Formula & System & Theory & Remark & Energy relative to the bulk rock salt (Fm-3m) phase and free H2O at 0 K [meV per cation] \\
\hline
a free-standing (110) film of 10 cation layers cut from rock salt (Fm-3m) MgO & 2×2 cell, with 1 H2O taken up on each face per 50 Å² cell & PBEsol on r2SCAN+rVV10 geometries & not checked against measurements & 245.8 \\